r2SCAN+U fit to orders, Monte Carlo predicts that CrPdKF6 (P4/nmm, no. 129) has a Curie temperature by the fit to orders of 99 K. DFT (r2SCAN) gives NiMn2SrP2 (P-3m1, no. 164) a magnetic moment of 0.00 μB per atom.